acid ionization of [Te(HO2)(OH)3(H2O)] to [TeO(HO2)(OH)2]⁻ and H⁺ with loss of H2O in aqueous solution, ligand, in any protonation state: peroxide by r2SCAN-D4/SMD//B3LYP-D4 with 12 explicit outer waters (remark: the same calculation in ωB97M-V/SMD missed its lab check; the method's mean absolute error on like measurements is 2.6 log units) → acid dissociation exponent at 25 °C 4.1
extra Y atom in hydrogenated amorphous silicon carbide (SiC:H) with 42% H, net charge +1, mean of the cells by r2SCAN (remark: the glass is a bond-switching model) → total spin magnetic moment at the initial NEB endpoint 0.0 μB, minimum Y–neighbour separation at the beginning of the migration path 2.03 angstrom, network deformation energy of the glass in the initial configuration of the diffusion hop 4.14 eV
F atom transfer from adsorbed SiF2CH3 to the Si-terminated Mo5Si3(110) surface, leaving SiFCH3* by optB88-vdW//rev-vdW-DF2 (remark: not checked against measurements) → ΔE of reaction with adsorbates at infinite separation 0.16 eV
W on Mo's site in a stack of monoclinic HfO2(010) between Mo(110) electrodes with 5.6 more O per nm², at interface 1, in the electrode monolayer next to the oxide, with 9 Mo–defect and 2 O–defect bonds, 9.4×10¹³ cm⁻² by PBEsol (remark: one site in one model) → Bader charge on W 0.45 e
Pca21 Al:ZrO2 (12.5% Al on the cation sublattice, 3.12% compensating V_O on the O sublattice, dopants filling adjacent (001) cation planes in sequence), Zr28Al4O62 cell at its equilibrium lattice parameters by LDA (remark: not checked against measurements; uncertain, as one strain is very soft) → polycrystalline bulk modulus in the Hill approximation 202 GPa, isotropic aggregate shear modulus, (GV + GR)/2 79 GPa
amorphous HfO2 on amorphous In3GaZn2O8, added F atom (bonded to 2 In at 2.13 to 2.32 Å and 1 Ga at 2.17 Å; 2.8 Å into the amorphous In3GaZn2O8 from the interface) at an O vacancy with added F (charge +1; 2.8 Å into the amorphous In3GaZn2O8 from the interface) in a stack by HSE06 ΔSCF (remark: atoms' shifts narrowly missed their lab check; one small model of the interface) → F 1s core-electron binding energy (CEBE) relative to Ev of amorphous In3GaZn2O8, after one-point calibration to experiment 682.95 eV
α-quartz silicon dioxide, O–Zr complex (O_{i}–Zr_{Si}), spin state with total moment 2 μB for defect charge +2 and 1 μB for defect charge +1 by HSE06 (remark: it has rearranged away from the named sites; from an extrapolated curve; such values missed their lab check) → energy released on relaxing charge state +2 from the equilibrium geometry of charge state +1 to its own 2.32 eV
pristine GaN(10-10), surface N atom (bonded to 3 Ga, and to Si of the adsorbate; 0.1 Å above the adsorbate-free surface's top heavy atom) beside reacted SiH(NMe2)3 (split into C4H13N2Si (on Ga and N) and C2H6N (on Ga)), adsorbate coverage of 1.01 per nm² by r2SCAN ΔSCF on r2SCAN+rVV10 geometries (remark: its lab check passed, but had no case like this; other products may be lower) → N 1s core-level binding energy (CLBE, from the surface's pre-adsorption vacuum level, aligned to one measured peak) 402.32 eV, ΔEB(N 1s) relative to the substrate line 0.53 eV, initial-state component of the N 1s binding energy shift with respect to the substrate line 0.23 eV, core-hole screening contribution to the N 1s BE shift relative to the substrate signal 0.30 eV
ZnEt2 adsorbed on hydroxylated α-Al2O3(0001), with 5.1 terminal OH and 5.1 bridging OH per nm², coverage 0.73 per nm², intact by ωB97M-V//r2SCAN+rVV10 (remark: not checked against measurements) → binding energy to the surface (negative if bound) -0.73 eV
β-Si3N4(0001) with no adsorbed species, band of the rock of CH3 bonded to two Si (mixed with the umbrella of CH3 bonded to two Si; one mode per cell) at the reacting site after the step SiMe3(NMe2) → SiMe3* + NMe2*, computational cell 1.5 nm² in area by r2SCAN+rVV10 (remark: not checked against measurements; the product may have lower forms) → infrared intensity I⊥ (per cell, field perpendicular to the surface plane) 0.4 km/mol
amorphous Ga-Zn oxide (Ga:Zn = 1:2), O atom (of a hydroxyl; neighbours Ga at 1.94 Å (which has 5 O), Ga at 2.03 Å (6 O), Zn at 2.10 Å (4 O); H at 0.973 Å; 0.97 Å from the defect) at interstitial H (charge +1; as a hydroxyl; nearest metals Ga at 2.5 Å, Zn at 2.6 Å, Zn at 2.7 Å, Ga at 2.8 Å and Zn at 3.0 Å) by HSE06 ΔSCF on r2SCAN geometries (remark: a learned potential made the glass; includes a lasting rearrangement of the glass; without the cell's charged background, about 0.2 eV higher per unit of positive charge) → XPS chemical shift ΔEb of the O 1s level relative to its mean in the defect-free film 1.76 eV
amorphous In-Ga oxide (In:Ga = 3:1), O atom (neighbours In at 2.07 Å (which has 6 O), In at 2.10 Å (4 O), In at 2.11 Å (5 O); 2.62 Å from the defect) at an O vacancy holding one H (charge -1; as H on metal; the missing O was bonded to 4 In; nearest metals In at 1.7 Å, In at 2.3 Å, In at 2.4 Å, In at 2.7 Å and In at 3.2 Å) by LAK on r2SCAN geometries (remark: such values missed their lab check; a learned potential made the glass; it may ionize in a larger cell; metals trap two of the electrons, and in HSE06 such forms are almost never as stable as charge +1) → ¹⁷O quadrupole coupling C_Q (eQV_zz/h) 3.82 MHz, asymmetry parameter of the nuclear quadrupole interaction 0.71
wz-GaN:Ca,Zr with 16.7% Ca and 16.7% Zr as percentages of all cation sites, uniform switching path through layered-hexagonal, (0001) film, ε_biax = 0%, one quasirandom Ga32Ca8Zr8N48 cell by HSE06 on r2SCAN+rVV10 geometries → theoretical bandgap (at the transition state) 2.60 eV
hydroxylated (010) surface of β-Ga2O3 with OH densities of 5.8 nm⁻² (terminal) and 5.8 nm⁻² (bridging), Ti atom (in C9H21O3Ti; bonded to 3 O, and to 3 O of the surface) of the adsorbed product of the step O-H* + Ti(OiPr)4 → O-Ti(OiPr)3* + iPrOH, adsorbate coverage of 0.73 per nm² by r2SCAN on r2SCAN+rVV10 geometries (remark: the product may have lower forms) → net Bader charge of the titanium atom in the ground state 2.31 e, Ti Bader charge (core-hole state, incl. hole charge) 2.08 e, extra electrons in the adsorbate's Bader volumes with the core hole relative to the ground state (overestimate of charge transfer) 0.46
indium gallium zinc oxide in P2/m, Li–Li complex (Li_{Zn}–Li_{Zn}), Ga and Zn ordered in rows, charge -1, spin 1/2, about Cs symmetry, nucleus: Ga with 5 O at 1.88 to 2.12 Å, 1.89 Å from the atom with the most spin by PBEsol on HSE06 geometries → CQ(⁶⁹Ga) -3.81 MHz, integrated spin magnetization in the atom's Voronoi volume -0.009 electrons
a-Al3O3N, one triplet O2 molecule, lowest-energy interstitial site of one cell, centre 2.43 Å from the nearest pristine host atom, shortest nonbonded contact O···O 2.54 Å by PBE0-D3(BJ) on r2SCAN+rVV10 geometries (remark: not checked against measurements; a learned potential made the glass; bonds of the glass change; the search can miss sites where the gas takes an electron or reacts) → solution energy (relative to the free gas, negative if bound) 0.89 eV
reaction HCOOH* → HCO* + OH* on Mo(110) precovered with 1.1 PhMe per nm², slab area 1.75 × 10⁻¹⁴ cm² per cell by optB88-vdW//rev-vdW-DF2 (remark: the same calculation in rev-vdW-DF2 missed its lab check on clean surfaces' barriers; any barrier to entering the layer is left out) → apparent activation barrier, referenced to the gas-phase reactant -1.41 eV
the reaction RuCp2* → Ru(Cp)* + (Cp)* on Al-terminated RuAl(100) precovered with 22.3 Ru per nm², 1.61 nm² cell by RPBE//rev-vdW-DF2 (remark: the program warned about an electronic state; the search may have missed a lower arrangement of the layer) → apparent activation barrier, referenced to the gas-phase reactant -3.08 eV
hafnium mononitride in Fm-3m, F randomly substituted for N, 2.9 defects per 100 lattice sites, i.e. 6% of the N sublattice by PBEsol → density 14.0 g/cm³, volume change relative to the perfect crystal with the same number of lattice sites (uncertainty at least 0.5 percentage points) 1.2 %
transition state for the gas-phase silylation reaction WBr5 + SiHCl3 → W(SiCl3)Br4 + HBr, via the spin-doublet route by ωB97X-D3(BJ) → interatomic distance R(H-Br) of the incipient bond 1.68 angstrom, Mayer bond order of the forming H-Br bond 0.46
cubic BN (F-43m) with C on 3.12% of the N sites (2.7×10²¹ cm⁻³), periodic array of neutral dopants, at the undoped r2SCAN lattice, site symmetry -43m, no spin-orbit coupling by TASK on r2SCAN geometries (remark: the same calculation in HSE06 missed its lab check; another form is close in energy, and other methods may prefer it) → theoretical band gap change of the undoped host at the same hole concentration in a jellium background 0.058 eV, hole optical effective mass (undoped host, same hole concentration, jellium background) 0.697 m₀, unscreened plasma energy of the undoped host at the same hole concentration with a jellium background 2.29 eV
amorphous GaZnO_x (Ga/Zn = 1/5), O atom (bonded to 1 Ga and 2 Zn; 3.01 Å from the defect) at interstitial H (charge -1; as H on metal; nearest metals Zn at 1.7 Å, Ga at 1.8 Å, Zn at 2.2 Å, Zn at 3.0 Å and Zn at 3.1 Å) by r2SCAN (remark: not checked against measurements; a learned potential made the glass; usually not the lowest form at this charge; without the cell's charged background, about 0.2 eV higher per unit of positive charge; with the core hole its sign may differ) → O 1s XPS binding energy shift (initial-state approximation) referenced to the mean of all O sites in the defect-free film -0.43 eV, ΔEB(O 1s, initial state) with respect to the same site in the defect-free cell 0.13 eV
reaction IrCp(CO)2(g) + 9/5 N2H4(g) → Ir(s) + 18/5 HCN(g) + 2 CO(g) + 3/2 H2(g) + 7/5 CH4(g) by RPBE//rev-vdW-DF2 (remark: this method missed its lab check, putting depositions too far uphill) → ΔEel for the reaction 2.64 eV, ΔG at 200 °C with each gas at 1 bar -2.16 eV, ΔG at 300 °C with each gas at 1 bar -2.99 eV, ΔG at 400 °C with each gas at 1 bar -3.82 eV
amorphous In-Ga oxide (In:Ga = 1:5), O atom (bonded to 1 In and 2 Ga; 3.95 Å from the defect) at interstitial H (charge -1; as a hydroxyl; nearest metals Ga at 2.5 Å, Ga at 2.6 Å, Ga at 2.8 Å, Ga at 3.0 Å and Ga at 3.2 Å) by LAK on r2SCAN geometries (remark: such values missed their lab check; a learned potential made the glass; metals trap two of the electrons, and in HSE06 such forms are almost never as stable as charge +1; includes a lasting rearrangement of the glass) → ¹⁷O quadrupole coupling C_Q (eQV_zz/h) 5.57 MHz